Computed values

Calculations on Co(0001) under 3% of biaxial compression with RPBE yield an ε<sub>d</sub> (surface-layer Co, E<sub>F</sub> = 0) of -1.43 eV.